According to r2SCAN, L12 TiNi3 (space group Pm-3m) (remark: without LO-TO splitting) has a top zone-centre optical mode of 279 cm⁻¹. At the WC level, orthorhombic Cu1 S4 V2 (space group Imm2) shows a density of states within about 0.2 eV of the Fermi energy of 0.684 states/eV per atom. According to HSE06, In2AlGaB2N6 (space group P1) (at 1.5 GPa) has a calculated energy band gap of 2.8 eV. At the MACE-MPA-0 (machine-learned potential) level, hexagonal Ru6 Si4 Zr1 (space group P-6m2) shows a frequency of the lowest Γ-point optical mode (negative values denote imaginary frequencies) of 79.12 cm⁻¹. At the TM level, monoclinic ordered LaP0.25As0.25Sb0.5 (space group P2/m) (-1% uniaxial strain along [001]) shows a density of states within about 0.2 eV of the Fermi energy of 0.122 states/eV per atom. According to SOGGA, Ga2AsBi (space group I-42d) has an E_f of -0.1 eV per atom. According to r2SCAN, rhombohedral ordered Sc0.4In0.4Al0.2N (space group R-3m) has an average volume per atom of 11 A^3/atom. At the HSE06 level, Cs3Rb5Se4 (space group Pm) shows an average volume per atom of 42 A^3/atom. At the QSGW level, hexagonal Li1 Sb1 Sr1 (space group P-6m2) shows a calculated Eg (direct) of 2.061 eV. At the LDA level, tetragonal Al4 Co6 Cu1 Ru1 (space group I4mm) (remark: doubtful: it includes the strain energy of another functional's geometry) shows a ΔE_mix vs. P4mm Co3CuAl2 and P4mm Co3RuAl2 of 16.07 meV per atom. According to PBEsol, monoclinic Ca1 Mg5 Se6 (space group Cm) has an average high-frequency dielectric constant of 4.660 and an orientationally averaged refractive index in the long-wavelength limit of 2.159. At the ωB97X level, tetragonal Cu1 Hg2 Sc1 Se4 (space group I-4) (on the lattice of CuHg2AlSe4) shows a calculated energy band gap of 6.0 eV. According to PBE0-1/3, hexagonal K1 Se2 Ta1 (space group P-6m2) has a calculated energy band gap of 2.0 eV. At the DD-RSH-CAM level, trigonal I2 Sn1 (space group P3m1) (+2.25% shear strain between [0001] and [1-100]) shows a calculated energy band gap of 2.6 eV. Measurements on unstrained I2 Sn1 (C2/m) find a band gap of 2.4 eV. According to r2SCAN, triclinic Cd1 Hg5 S2 Se4 (space group P1) has a highest phonon frequency at q = 0 for the cell used in the calculation of 262.8 cm⁻¹ and a ΔE_mix vs. Cc Cd3SSe2 and Cc Hg3SSe2 of 0.236 meV per atom. According to SevenNet-0 (machine-learned potential), tetragonal Ag1 Co2 Ni3 (space group P4/mmm) has a bulk modulus of 186 GPa.